DFT results

When wurtzite Al0.67Sc0.33N with Ti on 4.17% of the cation sites and C on 4.17% of the anion sites (stress-free, one quasi-random Al30Sc16Ti2C2N46 cell, single domain) is calculated with HSE06 (remark: not checked against measurements), the stiffness coefficient C11 is 312 GPa, the stiffness coefficient C12 is 153 GPa, the stiffness coefficient C13 is 133 GPa, the stiffness coefficient C33 is 197 GPa and the stiffness coefficient C44 is 108 GPa.

We ran r2SCAN+rVV10 on Pd4 cluster adsorbed on the bare WC(0001) surface with W termination (most stable configuration found, no reaction with the surface) (remark: this method missed its lab check; a larger cell may hold a lower, longer shape; this method wrongly makes the bulk metal magnetic) and found that its energy per atom above the bulk-metal reference is -0.53 eV.